Computed values

Compound, System, Functional, Remark, "Trap energy ET − EV for the +2/+1 transition, with respect to the Si0.25Ge0.75 valence band [eV]", "Trap energy ET − EV for the +2/0 transition, with respect to the Si0.25Ge0.75 valence band [eV]", "Trap energy ET − EV for the +1/0 transition, with respect to the Si0.25Ge0.75 valence band [eV]"
O vacancy with added 2 H near the interface of SiO2 on relaxed Si0.25Ge0.75(001), 0.0 Å from interface 1 on the amorphous SiO2 side, DFT-r2SCAN, one site in one model; one charge is only metastable; the passivant doesn't stay bonded at the defect; the same calculation in HSE06 missed its lab check, -0.30, -1.81, -3.31